Compound  Case  Functional  Remark  Result
amorphous Ga2O3  Ga atom (bonded to 5 O at 1.82 to 2.20 Å), defect-free, quenched sample 8  r2SCAN with semicore states  such values missed their lab check; a learned potential made the glass  ⁷¹Ga NMR quadrupolar coupling parameter C_Q -28.4 MHz
amorphous Ga-Zn mixed oxide with a molar Ga-to-Zn ratio of 1:1  Ga atom (bonded to 4 O at 1.83 to 1.87 Å) (the higher in coupling of 2 such), defect-free, quenched sample 7  r2SCAN with semicore states  such values missed their lab check; a learned potential made the glass  ⁷¹Ga NMR quadrupolar coupling parameter C_Q 19.8 MHz
amorphous In-Ga-Zn-O (In:Ga:Zn = 2:3:1)  Ga atom (neighbours O at 1.84, 1.85, 2.06 and 2.09 Å; H at 1.60 Å; nearest metal Zn at 2.98 Å; 1.6 Å from the defect) at an O vacancy holding one H (charge -1; as H on metal; the missing O was bonded to 3 In and 1 Ga; nearest metals Ga at 2.0 Å, In at 2.3 Å, In at 2.3 Å, In at 2.4 Å and Ga at 2.8 Å)  LAK on r2SCAN geometries  such values missed their lab check; a learned potential made the glass; it may ionize in a larger cell; metals trap two of the electrons, and in HSE06 such forms are almost never as stable as charge +1; includes a lasting rearrangement of the glass; the sign means little, as η is near 1  ⁷¹Ga NMR quadrupolar coupling parameter C_Q -24.8 MHz; asymmetry parameter of the nuclear quadrupole interaction 0.90
amorphous In-Ga oxide (In:Ga = 1:5)  Ga atom (bonded to 4 O; 3.93 Å from the defect) at an O vacancy holding one H (charge -1; as H on metal; the missing O was bonded to 1 In and 2 Ga; nearest metals In at 1.9 Å, Ga at 2.0 Å, Ga at 2.8 Å, Ga at 3.5 Å and Ga at 3.6 Å)  DFT-r2SCAN  such values missed their lab check; a learned potential made the glass; it may ionize in a larger cell; metals trap two of the electrons, and in HSE06 such forms are almost never as stable as charge +1  ⁷¹Ga NMR quadrupolar coupling parameter C_Q -15.7 MHz; asymmetry parameter of the nuclear quadrupole interaction 0.62
amorphous Ga-Zn mixed oxide with a molar Ga-to-Zn ratio of 2:1  Ga atom (with a share of the trapped electrons; neighbours O at 1.84, 1.86 and 2.03 Å; nearest metal Ga at 2.37 Å; 1.58 Å from the defect) at an O vacancy (charge 0; the missing O was bonded to 3 Ga; nearest metals Ga at 1.6 Å, Ga at 1.7 Å, Zn at 3.4 Å, Zn at 3.4 Å and Ga at 3.5 Å)  HSE06 on r2SCAN geometries  such values missed their lab check; a learned potential made the glass; includes a lasting rearrangement of the glass  ⁷¹Ga NMR quadrupolar coupling parameter C_Q 32.4 MHz; asymmetry parameter of the nuclear quadrupole interaction 0.80
amorphous In-Ga-Zn oxide (In:Ga:Zn = 1:4:1)  Ga atom (neighbours O at 1.81, 1.84 and 1.91 Å; H at 1.56 Å; nearest metal In at 3.19 Å; 1.56 Å from the defect) at an O vacancy holding two H (charge 0; as two H on metals; the missing O was bonded to 3 Ga; nearest metals Ga at 2.1 Å, Ga at 2.3 Å, Ga at 2.9 Å, Zn at 3.0 Å and Ga at 3.2 Å)  HSE06 on r2SCAN geometries  such values missed their lab check; a learned potential made the glass; includes a lasting rearrangement of the glass  ⁷¹Ga NMR quadrupolar coupling parameter C_Q 23.8 MHz; asymmetry parameter of the nuclear quadrupole interaction 0.80
amorphous Ga-Zn mixed oxide with a molar Ga-to-Zn ratio of 5:1  Ga atom (bonded to 5 O; 3.27 Å from the defect) (the higher in coupling of 2 such) at an O vacancy (charge 0; the missing O was bonded to 3 Ga; nearest metals Ga at 1.5 Å, Ga at 1.5 Å, Ga at 2.4 Å, Ga at 2.9 Å and Ga at 3.3 Å)  LAK on r2SCAN geometries  such values missed their lab check; a learned potential made the glass  ⁷¹Ga NMR quadrupolar coupling parameter C_Q 21.1 MHz
amorphous In-Ga mixed oxide with a molar In-to-Ga ratio of 1:2  Ga atom (bonded to 4 O; to 5 O without the defect; 2.22 Å from the defect) at an O vacancy holding one H (charge +1; as H on metal; the missing O was bonded to 1 In and 3 Ga; nearest metals Ga at 1.9 Å, Ga at 1.9 Å, Ga at 2.2 Å, In at 2.3 Å and Ga at 3.4 Å)  LAK on r2SCAN geometries  such values missed their lab check; a learned potential made the glass; the sign means little, as η is near 1  ⁷¹Ga NMR quadrupolar coupling parameter C_Q -20.0 MHz
amorphous In-Ga mixed oxide with a molar In-to-Ga ratio of 2:1  Ga atom (bonded to 5 O at 1.87 to 2.04 Å), defect-free, quenched sample 4  LAK on r2SCAN geometries  such values missed their lab check; a learned potential made the glass  ⁷¹Ga NMR quadrupolar coupling parameter C_Q 14.6 MHz